With DFT-r2SCAN, we obtain for (100) cleavage with H occupying interstitial sites on the fracture plane in cubic Mo (molybdenum) (Im-3m) (10.07 H atoms/nm² (1 per primitive in-plane cell), charge-neutral supercell, cleaved between atomic layers 1.58 Å apart) (remark: r2SCAN probably overstates the clean faces' magnetism) an unrelaxed separation energy at an opening displacement of 0.25 Å of 0.355 J m-2, an unrelaxed separation energy at an opening displacement of 0.45 Å of 0.961 J m-2, an unrelaxed separation energy at an opening displacement of 0.65 Å of 1.657 J m-2, an unrelaxed separation energy at an opening displacement of 0.9 Å of 2.507 J m-2, an unrelaxed separation energy at an opening displacement of 1.4 Å of 3.936 J m-2 and an unrelaxed separation energy at an opening displacement of 2.2 Å of 5.253 J m-2.

With DFT-r2SCAN, we obtain for brittle cleavage parallel to the (11-20) crystallographic plane of hexagonal Ru (ruthenium) (P6_3/mmc) (interlayer spacing 1.35 Å at the cleavage plane) (remark: r2SCAN probably overstates the clean faces' magnetism) an unrelaxed separation energy at an opening displacement of 0.15 Å of 0.198 J m-2, an unrelaxed separation energy at an opening displacement of 0.3 Å of 0.668 J m-2, an unrelaxed separation energy at an opening displacement of 0.45 Å of 1.277 J m-2, an unrelaxed separation energy at an opening displacement of 0.6 Å of 1.943 J m-2, an unrelaxed separation energy at an opening displacement of 0.8 Å of 2.835 J m-2 and an unrelaxed separation energy at an opening displacement of 1.05 Å of 3.868 J m-2.

With DFT-r2SCAN, we obtain for (111) cleavage with N occupying interstitial sites on the fracture plane in cubic Cu (copper) (Fm-3m) (1 N per 4 primitive in-plane unit cells (planar density 4.52 × 10¹⁴ cm⁻²), electrically neutral cell, fracture plane between layers initially 2.06 Å apart) an unrelaxed separation energy at an opening displacement of 0.25 Å of 0.265 J m-2, an unrelaxed separation energy at an opening displacement of 0.45 Å of 0.676 J m-2, an unrelaxed separation energy at an opening displacement of 0.49 Å of 0.763 J m-2, an unrelaxed separation energy at an opening displacement of 0.65 Å of 1.107 J m-2, an unrelaxed separation energy at an opening displacement of 0.9 Å of 1.583 J m-2 and an unrelaxed separation energy at an opening displacement of 1.4 Å of 2.242 J m-2.

With DFT-r2SCAN, we obtain for brittle cleavage parallel to the (110) crystallographic plane of tetragonal TiAl3 (titanium trialuminide) (I4/mmm) (D022 structure, cut between atomic planes 1.35 Å apart, with Al outermost on one side and Ti and Al on the other) (remark: r2SCAN probably overstates the clean faces' magnetism) an unrelaxed separation energy at an opening displacement of 0.15 Å of 0.111 J m-2, an unrelaxed separation energy at an opening displacement of 0.3 Å of 0.376 J m-2, an unrelaxed separation energy at an opening displacement of 0.45 Å of 0.722 J m-2, an unrelaxed separation energy at an opening displacement of 0.6 Å of 1.104 J m-2, an unrelaxed separation energy at an opening displacement of 0.8 Å of 1.618 J m-2 and an unrelaxed separation energy at an opening displacement of 1.05 Å of 2.212 J m-2.

Calculations on cleavage along a (0001) plane doped with Ag at Co sites in hexagonal Co (cobalt) (P6_3/mmc) (1 Ag per 4 primitive in-plane unit cells (planar density 4.78 × 10¹⁴ cm⁻²), electrically neutral cell, fracture plane between layers initially 1.98 Å apart) with DFT-PBEsol yield an unrelaxed separation energy at an opening displacement of 0.25 Å of 0.387 J m-2, an unrelaxed separation energy at an opening displacement of 0.45 Å of 0.980 J m-2, an unrelaxed separation energy at an opening displacement of 0.54 Å of 1.268 J m-2, an unrelaxed separation energy at an opening displacement of 0.65 Å of 1.621 J m-2, an unrelaxed separation energy at an opening displacement of 0.9 Å of 2.353 J m-2 and an unrelaxed separation energy at an opening displacement of 1.4 Å of 3.412 J m-2.

Calculations on brittle cleavage parallel to the (311) crystallographic plane of cubic Al (aluminum) (Fm-3m) (interlayer spacing 1.20 Å at the cleavage plane) with DFT-r2SCAN yield an unrelaxed separation energy at an opening displacement of 1.4 Å of 1.562 J m-2, an unrelaxed separation energy at an opening displacement of 1.9 Å of 1.870 J m-2, an unrelaxed separation energy at an opening displacement of 2.6 Å of 2.104 J m-2, an unrelaxed separation energy at an opening displacement of 3.6 Å of 2.246 J m-2 and an energy per unit area to pull the two halves far apart without relaxation of 2.303 J m-2.

Calculations on cleavage on the (110) plane of CaF2 (Fm-3m) (fluorite-type structure, cut between atomic planes 1.92 Å apart, with Ca and F outermost on both sides) with DFT-r2SCAN yield an unrelaxed separation energy at an opening displacement of 1.05 Å of 1.034 J m-2, an unrelaxed separation energy at an opening displacement of 1.4 Å of 1.286 J m-2, an unrelaxed separation energy at an opening displacement of 1.9 Å of 1.507 J m-2, an unrelaxed separation energy at an opening displacement of 2.6 Å of 1.647 J m-2, an unrelaxed separation energy at an opening displacement of 3.6 Å of 1.710 J m-2 and an energy per unit area to pull the two halves far apart without relaxation of 1.738 J m-2.

With DFT-r2SCAN, we obtain for brittle cleavage parallel to the (110) crystallographic plane of cubic NbC (niobium carbide) (Fm-3m) (cleaved between atomic layers 1.58 Å apart, each surface terminated by both Nb and C) (remark: r2SCAN probably overstates the clean faces' magnetism) an unrelaxed separation energy at an opening displacement of 0.15 Å of 0.206 J m-2, an unrelaxed separation energy at an opening displacement of 0.3 Å of 0.711 J m-2, an unrelaxed separation energy at an opening displacement of 0.45 Å of 1.376 J m-2, an unrelaxed separation energy at an opening displacement of 0.6 Å of 2.096 J m-2, an unrelaxed separation energy at an opening displacement of 0.8 Å of 3.034 J m-2 and an unrelaxed separation energy at an opening displacement of 1.05 Å of 4.067 J m-2.

With DFT-r2SCAN, we obtain for brittle cleavage parallel to the (111) crystallographic plane of cubic RhAl (rhodium aluminide) (Pm-3m) (cleavage between adjacent Al and Rh planes spaced 0.86 Å apart) an unrelaxed separation energy at an opening displacement of 0.15 Å of 0.136 J m-2, an unrelaxed separation energy at an opening displacement of 0.3 Å of 0.462 J m-2, an unrelaxed separation energy at an opening displacement of 0.45 Å of 0.881 J m-2, an unrelaxed separation energy at an opening displacement of 0.6 Å of 1.335 J m-2, an unrelaxed separation energy at an opening displacement of 0.8 Å of 1.942 J m-2 and an unrelaxed separation energy at an opening displacement of 1.05 Å of 2.646 J m-2.

Calculations on brittle cleavage parallel to the (110) crystallographic plane of cubic Pt (platinum) (Fm-3m) (interlayer spacing 1.39 Å at the cleavage plane) with DFT-r2SCAN (remark: a lower, probably false magnetic state was set aside) yield an unrelaxed separation energy at an opening displacement of 1.4 Å of 3.098 J m-2, an unrelaxed separation energy at an opening displacement of 1.9 Å of 3.771 J m-2, an unrelaxed separation energy at an opening displacement of 2.6 Å of 4.230 J m-2, an unrelaxed separation energy at an opening displacement of 3.6 Å of 4.458 J m-2 and an energy per unit area to pull the two halves far apart without relaxation of 4.514 J m-2.

Calculations on brittle cleavage parallel to the (110) crystallographic plane of orthorhombic TiSi2 (titanium disilicide) (Fddd) (C54-type structure, setting with b < a < c, cleavage between layers 0.72 Å apart, Si termination on both faces) with DFT-r2SCAN (remark: r2SCAN probably overstates the clean faces' magnetism) yield an unrelaxed separation energy at an opening displacement of 1.05 Å of 2.604 J m-2, an unrelaxed separation energy at an opening displacement of 1.4 Å of 3.453 J m-2, an unrelaxed separation energy at an opening displacement of 1.9 Å of 4.214 J m-2, an unrelaxed separation energy at an opening displacement of 2.6 Å of 4.636 J m-2, an unrelaxed separation energy at an opening displacement of 3.6 Å of 4.842 J m-2 and an energy per unit area to pull the two halves far apart without relaxation of 4.931 J m-2.

With DFT-r2SCAN, we obtain for cleavage along a (111) plane doped with N at Si sites in cubic Si (silicon) (Fd-3m) (1 N per 4 primitive in-plane unit cells (planar density 1.95 × 10¹⁴ cm⁻²), electrically neutral cell, fracture plane between layers initially 2.36 Å apart) an unrelaxed separation energy at an opening displacement of 0.25 Å of 0.304 J m-2, an unrelaxed separation energy at an opening displacement of 0.45 Å of 0.755 J m-2, an unrelaxed separation energy at an opening displacement of 0.49 Å of 0.851 J m-2, an unrelaxed separation energy at an opening displacement of 0.65 Å of 1.229 J m-2, an unrelaxed separation energy at an opening displacement of 0.9 Å of 1.748 J m-2 and an unrelaxed separation energy at an opening displacement of 1.4 Å of 2.485 J m-2.